Simulation summary

compound; symmetry; case; expt.; theory; remark; result
HfTa₃WC₅; Cm; neutral V_{C} center (site 1 of 5), 30-atom host supercell, chemical potentials taken from the elemental phases; -; SevenNet-0 (machine-learned potential); -; formation enthalpy 1.1 eV
MgO(110) surface; -; slab thickness = 10.5 Å; MgO (Fm-3m): surface energy 1.2 J/m² (experimental); WC; doubtful: it includes the strain energy of another functional's geometry; surface energy σ 2.3 J/m²
Pt₂SSeTe₂; P3m1; two-dimensional (2D) nanosheet, N = 3 layers; -; PBE+D3(BJ); -; "mean nearest-neighbor separation 2.576 Å; vertical distance between the top and bottom atoms 27.32 Å; avg. interlayer spacing 9.781 Å"
CaCuP; P6₃/mmc; -; -; DFT-LDA; -; density of electronic states g(E) within roughly 0.2 eV on either side of the Fermi level 0.163 states/eV per atom